{"formula": "Co2AlSi", "sg": "#123", "xc": "r2SCAN", "magnetization [T]": 0.33, "spin polarization P at the Fermi energy [%]": 53}